First-principles data

With GGA-PBEsol, we obtain for K4ZnBiSb (R3m, no. 160) an average electron effective mass of 0.20 m_e.